Compound & Symmetry & Functional & Remark & Bulk-to-shear modulus ratio & Longitudinal wave velocity [km/s] & Transverse sound velocity [km/s] & Mean acoustic wave velocity [km/s] & Characteristic Debye temperature Θ [K] & Minimum lattice thermal conductivity κ_min [W/(m·K)] \\
\hline
Ca2PdZn7 & P-4m2, #115 & r2SCAN meta-GGA & metallic, and in good metals electrons carry most of the heat & 3.26 & 4.06 & 1.89 & 2.13 & 240 & 0.63 \\